Q: What does r²SCAN give for Cl migration along the coincidence-lattice interface of Cu(111) with Si-terminated 3C-SiC(111) (near-coincidence 13:9 cell, rotated through 13.9°, SiC layer under -1.4% and -1.4% in-plane strain) (remark: this method missed its lab check; an idealized interface)?
A: The E(substitutional Cl) − E(most stable Cl state there) is 0.00 eV, the energy of substitutional Cl paired with an Cu-site vacancy, relative to the lowest-energy Cl state there is 0.12 eV and the energy of the Cl interstitial/interstitialcy relative to the lowest-energy Cl configuration there is 2.14 eV.